Within HSE06 on r²SCAN geometries, a Zn atom (bonded to 4 O; 2.54 Å from the defect) at interstitial H (charge -1; as a hydroxyl; nearest metals Zn at 2.5 Å, Ga at 2.7 Å, In at 2.7 Å, Zn at 2.7 Å and In at 2.9 Å) in amorphous In-Ga-Zn oxide (In:Ga:Zn = 3:1:1) (remark: such values missed their lab check; a learned potential made the glass; it may ionize in a larger cell; metals trap two of the electrons, and in HSE06 such forms are almost never as stable as charge +1) is found to have a ⁶⁷Zn quadrupole coupling constant (C_Q) of -9.5 MHz. Within DD-PBE0 on HSE06 geometries, an Y atom occupying a Zr lattice site paired with a Nb atom occupying a Zr lattice site in baddeleyite (O2Zr) (charge -1, spin 1/2, about C1 symmetry, nucleus: Zr with 7 O at 2.05 to 2.28 Å, 3.42 Å from the atom with the most spin) is found to have a N↑ − N↓ in the atom's Voronoi cell of 0.008 electrons. Within binary-encounter-Bethe (BEB) theory on G0W0 levels//ωB97X-D3(BJ), gaseous SiCl2I2 (name: dichlorodiiodosilane) (remark: not checked against measurements) is found to have a rate coefficient for ionization by electron impact (Maxwell–Boltzmann distribution, k_BT_e = 2 eV) of 6.8e-16 m³/s, a rate coefficient for ionization by electron impact (Maxwell–Boltzmann distribution, k_BT_e = 3 eV) of 5.5e-15 m³/s, a rate coefficient for ionization by electron impact (Maxwell–Boltzmann distribution, k_BT_e = 5 eV) of 3.4e-14 m³/s and a rate coefficient for ionization by electron impact (Maxwell–Boltzmann distribution, k_BT_e = 10 eV) of 1.6e-13 m³/s. Interstitial Pd in rhombohedral BaTiO3 (space group R3m) (with the pure elements as reservoirs) was studied in rev-vdW-DF2 with HSE06 band edges (remark: a lower state may be missing; not checked against measurements), where its energy of defect formation with the Fermi level at the gap centre equals 3.71 eV and its q minimizing the formation energy E_f(q) at E_F = E_g/2 above the VBM equals 2 e. An O atom (bonded to 2 In and 1 Ga; 3.29 Å from the defect) at interstitial H (charge -1; as H on metal; nearest metals Ga at 1.7 Å, In at 2.1 Å, Zn at 3.5 Å, Ga at 3.6 Å and Ga at 3.8 Å) in amorphous 1:2:1 indium-gallium-zinc oxide was studied in LAK on r²SCAN geometries (remark: such values missed their lab check; a learned potential made the glass; usually not the lowest form at this charge; includes a lasting rearrangement of the glass), where its ¹⁷O NMR quadrupolar coupling parameter C_Q equals 4.74 MHz. An O atom (bonded to 2 In and 1 Zn; 2.66 Å from the defect) at interstitial H (charge -1; as H on metal; nearest metals In at 1.8 Å, In at 1.9 Å, Zn at 2.2 Å, Zn at 3.5 Å and In at 3.5 Å) in In-Zn-O in the amorphous phase (In:Zn at. ratio 5:1) was studied in HSE06 on r²SCAN geometries (remark: such values missed their lab check; a learned potential made the glass; usually not the lowest form at this charge), where its ¹⁷O NMR quadrupolar coupling parameter C_Q equals 3.01 MHz. Within r2SCAN, (111) cleavage of BeTe (space group F-43m, cubic) (cut between atomic planes 2.45 Å apart, with Be outermost on one side and Te on the other) (remark: not checked against measurements) is found to have a σ_max of the rigid traction–separation curve of 13.2 GPa and a separation δ at maximum traction of 0.66 angstrom. Within B2GP-PLYP-D3(BJ)//ωB97X-D3(BJ), the gas-phase dissociation RhCp(vtms) → RhCp + SiMe3(vinyl) (vtms: vinyltrimethylsilane) (remark: not checked against measurements) is found to have a bond dissociation energy D_0 of 2.69 eV. Within B3LYP-D4/C-PCM, the first intermediate in the aqueous cleavage of the Si-N bond of Si(CH3)(OH)2-NHSiH3 (a cluster model of SiCN) by F⁻ with NH4⁺ (3 further explicit waters, etchant at 1 mol/L, its parts already together, associative path; at this point: adduct) is found to have a Si(central)–N(leaving) bond length of 1.741 angstrom, an internuclear separation R(Si–F) of the new bond of 1.872 angstrom and an angle θ between the newly formed bond and the bond to the leaving group (LG) of 86 °. a shorted thin-film capacitor of wurtzite-structured AlN(0001) with Ni-terminated NiSi2(001) as top and bottom electrodes (8 cation planes thick, fluorite-type NiSi2 strained to fit the film, abrupt single-domain model, polarized from bottom to top, with one N vacancy in the outermost layer at the top interface, one per 75 Å², neutral cell) was studied in r²SCAN+rVV10 (remark: not checked against measurements; an electrode reconstructed), where its uncorrected E_vac relative to N2 at 0 K equals 3.60 eV, its ΔN_e (Bader, defect to bottom electrode's own atoms) equals 0.07 and its Bader electron transfer from the defect to the top electrode atoms equals 1.26. the H3O⁺-mediated oxidation of the Si-Si linkage of cluster SiH(SiH3)2-SiH3 (silicon model) by H2O2 in H2O (3 further explicit waters, etchant at 1 mol/L, its parts already together, one-step oxidation) was studied in ωB97M-V/SMD//B3LYP-D4 (remark: this method missed its lab check), where its in vacuo electronic energy contribution to the free energy of activation at 25 °C equals 131.5 kJ/mol, its implicit-solvent correction to the activation free energy at 25 °C equals -54.7 kJ/mol, its zero-point correction to the Gibbs free energy barrier at 25 °C equals 2.0 kJ/mol, its thermal enthalpy contribution to the Gibbs free energy of activation at 25 °C equals -2.4 kJ/mol and its ΔG‡ − ΔH‡ at 25 °C (entropic term, −TΔS‡) equals 57.8 kJ/mol. A K atom occupying a Li lattice site in trigonal LiNbO3 was studied in r²SCAN with HSE06 band edges (remark: the carriers may be the host's own; a charge may not be stable; a further charge may be stable), where its most positive thermodynamically stable charge state equals 4 e. Within CCSD(T)//ωB97X-D3(BJ), the gas-phase ion-pair formation e⁻ + HfCl4(C2H4) → HfCl3(C2H4)⁺ + Cl⁻ + e⁻ (remark: not checked against measurements) is found to have a thermochemical onset at 0 K of 7.74 eV. A Cr atom occupying a Ti lattice site in rutile (O2Ti) (net spin 0 μB at charge +2 and 1 μB at charge +1) was studied in DD-r²SCAN + one-dimensional multiphonon theory with HSE06 coupling (remark: a lower electronic state was found; depends on the cell's size; from an extrapolated curve; other routes probably dominate; such values missed their lab check badly, and real capture can be far faster), where its electron trapping cross-section at 300 K, direct multiphonon mechanism, trap charge +2 before capture equals 9.1e-24 cm². Within HSE06 on r²SCAN geometries, a Zn atom (bonded to 4 O; to 5 O without the defect; 3.91 Å from the defect) at two interstitial H from a split H2 (charge 0; as one H on metal and a hydroxyl; the metals nearest to either H are Zn at 1.7 Å, Zn at 1.8 Å, Ga at 2.3 Å, Zn at 2.5 Å and In at 2.7 Å) in amorphous 1:3:6 indium-gallium-zinc oxide (remark: such values missed their lab check; a learned potential made the glass) is found to have a ⁶⁷Zn quadrupole coupling constant (C_Q) of 47.6 MHz. An O atom (bonded to 2 Ga and 1 Zn; 2.53 Å from the defect) at interstitial H (charge +1; as a hydroxyl; nearest metals Zn at 2.3 Å, Ga at 2.3 Å, Zn at 2.4 Å, Ga at 2.6 Å and Ga at 2.6 Å) in Ga-Zn-O in the amorphous phase (Ga:Zn at. ratio 1:1) was studied in LAK on r²SCAN geometries (remark: such values missed their lab check; a learned potential made the glass), where its ¹⁷O NMR quadrupolar coupling parameter C_Q equals 5.52 MHz.